Q: What does HSE06 give for Zn3GaO3N [P3m1]?
A: The average volume per atom is 11.8 A^3/atom.

Q: What does r²SCAN give for a cubic Zr3TiPt2N(3 1 1) slab [No. 227]?
A: The E_surf is 2.28 J/m^2.

Task: estimate the r2SCAN+rVV10 result for rhombohedral AgBiSe2 [R-3m].
Answer: crystal density 8.08 g/cm3 and cohesive energy (E_coh) 3.11 eV per atom
Experimentally, AgBiSe2 (room-temperature phase, hexagonal, P-3m1) has a density of 7.94 g/cm³ (298 K, X-ray).

Q: What does r²SCAN give for trigonal BiSnTe [No. 164]?
A: The magnetic moment per atom is 0.00 μB/atom.